Computed values

With PBEsol+SOC, we obtain for Cu8SnGe in P422 (+1% uniaxial strain along [110]) an electronic density of states near the Fermi level (within about 0.2 eV) of 0.271 states/eV per atom, an E<sub>strained</sub> − E<sub>unstrained</sub> of 0.489 meV per atom and a σ (uniaxial, tension positive) of 1.148 GPa.
Calculations on AlLaSe<sub>3</sub> in Pm-3m, no. 221 with PBEsol yield an electronic density of states near the Fermi level (within about 0.2 eV) of 0.199 states/eV per atom, a modulus of rigidity (Hill average) of 37.07 GPa, a Young's modulus (Voigt–Reuss–Hill average) of 95.34 GPa, an elastic constant C<sub>11</sub> of 125.7 GPa, an elastic constant C<sub>12</sub> of 48.53 GPa and an elastic constant C<sub>44</sub> of 36.10 GPa.
Calculations on GaNiTa in P-62m, no. 189 with SCAN yield an electronic density of states near the Fermi level (within about 0.2 eV) of 0.401 states/eV per atom.
With r2SCAN+rVV10, we obtain for MnZrTe<sub>4</sub> in P-3m1, no. 164 an electronic density of states near the Fermi level (within about 0.2 eV) of 0.403 states/eV per atom, a spin polarization near E<sub>F</sub> of 55.61 % and a largest atomic spin magnetic moment of 3.629 μB.
With r2SCAN, we obtain for Y2TaCo2 in Immm an electronic density of states near the Fermi level (within about 0.2 eV) of 0.861 states/eV per atom.
Calculations on Mn3NP in Cmcm with PBEsol yield an electronic density of states near the Fermi level (within about 0.2 eV) of 0.611 states/eV per atom, a spin polarization near E<sub>F</sub> of -45.36 %, a modulus of rigidity (Hill average) of 113.6 GPa, a Young's modulus (Voigt–Reuss–Hill average) of 296.5 GPa, a largest atomic spin magnetic moment of 1.886 μB and a Poisson's ratio (Voigt–Reuss–Hill average) of 0.306.
Calculations on AlIn<sub>4</sub>N<sub>4</sub>Sb in R3m, no. 160 (+2% biaxial strain in the (0001) plane) with SOGGA yield an electronic density of states near the Fermi level (within about 0.2 eV) of 0.157 states/eV per atom.
Calculations on Bi-IV in Cmce, no. 64 with HSE06 yield an electronic density of states near the Fermi level (within about 0.2 eV) of 0.457 states/eV per atom.
Calculations on CaCuGa6 in P4/mmm (at 5 GPa) with BEEF-vdW yield an electronic density of states near the Fermi level (within about 0.2 eV) of 0.235 states/eV per atom.
Calculations on CoCu3 in Cmmm (on the lattice of CoPt3) with HISS yield an electronic density of states near the Fermi level (within about 0.2 eV) of 0.240 states/eV per atom, a spin polarization near E<sub>F</sub> of -0.12 % and a largest atomic spin magnetic moment of 2.013 μB.
With WC, we obtain for IrB in Cmcm, no. 63 an electronic density of states near the Fermi level (within about 0.2 eV) of 0.127 states/eV per atom.
With r2SCAN, we obtain for VWGe4 in C2/m (-2.4% biaxial strain in the (100) plane, other dimensions held) an electronic density of states near the Fermi level (within about 0.2 eV) of 0.338 states/eV per atom, an E<sub>strained</sub> − E<sub>unstrained</sub> of 24.21 meV per atom and an average in-plane normal stress (+ tensile, − compressive) of -11.23 GPa.
With r2SCAN, we obtain for Ga<sub>2</sub>Hf<sub>5</sub>B<sub>3</sub> in R-3m, no. 166 an electronic density of states near the Fermi level (within about 0.2 eV) of 0.512 states/eV per atom.
With r2SCAN+SOC, we obtain for SiTe<sub>3</sub> in P4/mmm, no. 123 (remark: doubtful) an electronic density of states near the Fermi level (within about 0.2 eV) of 0.463 states/eV per atom.
Calculations on Rh<sub>5</sub>Ge in C2/m, no. 12 (at 9 GPa) with PBEsol yield an electronic density of states near the Fermi level (within about 0.2 eV) of 1.092 states/eV per atom.
Calculations on Fe<sub>5</sub>ZrSc<sub>4</sub> in P4/mmm, no. 123 (at 6 GPa) with HSE06 (remark: doubtful) yield an electronic density of states near the Fermi level (within about 0.2 eV) of 0.616 states/eV per atom, a spin polarization near E<sub>F</sub> of -27.86 % and a largest atomic spin magnetic moment of 2.907 μB.
Calculations on Ag<sub>3</sub>AsSe<sub>4</sub> in P-43m, no. 215 with PBEsol (remark: doubtful) yield an electronic density of states near the Fermi level (within about 0.2 eV) of 0.478 states/eV per atom.
Calculations on FeY<sub>2</sub>O<sub>4</sub> in I4/mmm, no. 139 with PBEsol+SOC yield an electronic density of states near the Fermi level (within about 0.2 eV) of 0.281 states/eV per atom, a largest atomic spin magnetic moment of 2.255 μB and a magnitude of the largest atomic orbital magnetic moment of 0.027 μB.
With PBEsol, we obtain for Fe<sub>2</sub>Si in P-3m1, no. 164 (-0.8% uniaxial strain along [0001]) an electronic density of states near the Fermi level (within about 0.2 eV) of 0.576 states/eV per atom, a spin polarization near E<sub>F</sub> of 53.12 %, a largest atomic spin magnetic moment of 2.513 μB, a magnetocrystalline anisotropy energy (positive for an easy axis) of -0.044 meV per atom, a MAE per unit volume (positive for easy-axis anisotropy) of -0.684 MJ/m³ and an orbital moment m<sub>orb</sub> of the most strongly magnetic element of 0.014 μB.
Calculations on Cd<sub>2</sub>Sn<sub>2</sub>SeTe<sub>3</sub> in I4/mmm, no. 139 with PBEsol yield an electronic density of states near the Fermi level (within about 0.2 eV) of 0.248 states/eV per atom.
Calculations on TiPt2S2Se4 in P-3m1 (+1% biaxial strain in the (0001) plane) with LDA yield an electronic density of states near the Fermi level (within about 0.2 eV) of 0.326 states/eV per atom.
With r2SCAN, we obtain for CuPt<sub>4</sub>NiCo<sub>4</sub> in Cm, no. 8 (at 3 GPa) an electronic density of states near the Fermi level (within about 0.2 eV) of 0.809 states/eV per atom, a spin polarization near E<sub>F</sub> of -60.37 % and a largest atomic spin magnetic moment of 2.138 μB.
Calculations on InSnBi in Cm with HSE06 yield an electronic density of states near the Fermi level (within about 0.2 eV) of 0.422 states/eV per atom and an average Fermi velocity of 9.421 10⁵ m/s.
Calculations on W<sub>2</sub>VS<sub>6</sub> in Cm, no. 8 (on the lattice of TaW2S6) with rev-vdW-DF2 (remark: doubtful: the average over energy may be far from the value at the Fermi level itself, and can even change the other way) yield an electronic density of states near the Fermi level (within about 0.2 eV) of 0.364 states/eV per atom.